Simulation summary

Crystal & Symmetry & Case & Theory & Result \\
\hline
monoclinic ordered MgSnP$_{1.5}$As$_{0.5}$ & C2 & - & PBEsol+D3(BJ) & harmonic mean of the directional hole effective masses 0.242 m₀; arithmetic mean of the Voigt and Reuss shear moduli 24.08 GPa; Hill Young's modulus E$_H$ 64.03 GPa; Voigt-Reuss-Hill Poisson ratio ν$_{VRH}$ 0.330; longitudinal wave velocity of the polycrystalline aggregate 4.994 km/s \\
rhombohedral NaLi$_2$MoF$_6$ & R-3 & uniaxially strained by -3% along [0001] & LC-ωPBE & calculated band gap E$_g$ 10.8 eV \\